First-principles data

bare (111)-oriented copper surface, surface Cu atom (bonded to 9 Cu, and to 2 Si of the adsorbate; 0.1 Å above the adsorbate-free surface's top heavy atom; one of 2 alike) beside intact adsorbed Si3H8, coverage 1.14 × 10¹⁴ cm⁻² / RPBE ΔSCF on r²SCAN+rVV10 geometries (remark: its lab check passed, but had no case like this; partly dissociated, with a bond stretched by over 18%) / BE(Cu 2p3/2) relative to the Fermi edge with single-line experimental calibration 933.43 eV / EB(Cu 2p3/2) − EB(substrate Cu 2p3/2) 0.62 eV